Calculated properties

When hexagonal Mg3Ir in P63/mmc (under biaxial strain of +3% in the (0001) plane) is calculated with r2SCAN, the density of states within about 0.2 eV of the Fermi level is 0.344 states/eV per atom.